DFT results

vdW-DF run on VNbO5 (No. 11), (010) surface plane, 5.5 Å thick finished: ionization energy = 7.2 eV
r2SCAN meta-GGA run on SnAlO3 (No. 162), (11-20) surface plane, 5.0 Å thick finished: ionization energy = 7.1 eV